Computed values

compound	space group	system	theory	remark	result
Cu2ZnSiS2Te2	C2	-	hybrid DFT (HSE06)	-	volume 22.2 Å³ per atom
CsRb3AuICl2	Pm	-	DFT-PBEsol	-	formation energy -1.41 eV per atom
Cd2Zn3S2Se3	R3m	-	r²SCAN+D4	-	hole mass (harmonic mean over directions) 0.410 m_e
Sc6AlGaSi4	C2/m	-0.8% biaxial strain in the (001) plane	DFT-PBEsol	without LO-TO splitting	highest zone-center phonon frequency 403 cm⁻¹
Hf3MoN4	Pmm2	-	DFT (r2SCAN)	-	density of states within about 0.2 eV of the Fermi level 0.367 states/eV per atom
TaMn2Ga	P4/mmm	-	DFT (r2SCAN)	-	calculated band gap 0.00 eV
Cs2KCo3Se6	C2/m	+2.4% biaxial strain in the (100) plane	hybrid DFT (HSE06)	-	lattice constant a 6.348 Å; lattice constant b 11.39 Å; lattice constant c 8.183 Å; density 5.618 g/cm³; mean distance to the nearest neighbour 2.689 Å; shortest distance from Se to its first shell of neighbours 2.436 Å
Ti3In	I4/mmm	+2% uniaxial strain along [001]	DFT (r2SCAN)	-	density of states within about 0.2 eV of the Fermi level 0.801 states/eV per atom; mean Fermi velocity 2.773 10⁵ m/s; energy relative to the unstrained cell 2.717 meV/atom; uniaxial stress, positive in tension 2.627 GPa
Hf3ZrAu4Al4	Imm2	-	hybrid DFT (HSE06)	doubtful: the reference from which the result counts may be unsound	energy of mixing from ZrAuAl and HfAuAl in the P-6m2 structure -16.25 meV/atom
Hf3TiS8	R-3m	-	PET-OMAD-S (machine-learned potential)	-	bulk modulus 45 GPa
Zn6SeTe5	R3	-	DFT (LDA)	-	formation energy -0.45 eV per atom
RbMg4SbBi2	P4/mmm	-	DFT (r2SCAN)	-	density 4.660 g/cm³; mean distance to the nearest neighbour 3.045 Å; lattice constant a 4.762 Å; lattice constant c 11.35 Å; mean distance from the Rb site to its 20 nearest neighbours 4.379 Å